Simulation summary

Compound & Symmetry & Theory & Orbital moments (spins along c, Pt) [μB] & Orbital moments (spins along [110], Pt) [μB] \\
\hline
Ga₃Ni₁₂Pt & P4/mmm & r2SCAN with spin–orbit coupling & 0.119 & 0.154 \\